DFT results

## a single Cu adatom on two layers of pseudomorphic Ag on Ru(0001)
r²SCAN+rVV10 results
remark: the adatom is metastable, as it's lower once it enters or rearranges the surface; the added element's arrangement is assumed
d_min(adatom–Ag) at the lowest-energy adsorption site: 2.51 angstrom
adatom height at the lowest-energy site, relative to the outermost atom of the clean surface: 1.98 angstrom
Bader charge in the most favourable adsorption site: 0.10 e
absolute Hirshfeld spin moment of the adatom at its most stable site: 0.00 Bohr magnetons

## a single O adatom on Ag(110)
r²SCAN+rVV10 results
d_min(adatom–Ag) at the saddle point of the lowest-energy hopping path: 2.18 angstrom
vertical distance above the clean surface's outermost atom at the saddle of the minimum-barrier hop: 0.53 angstrom
net Bader charge at the saddle point of the lowest-energy hopping path: -0.98 e
adatom spin moment magnitude (Hirshfeld) at the lowest-barrier hopping saddle point: 0.00 Bohr magnetons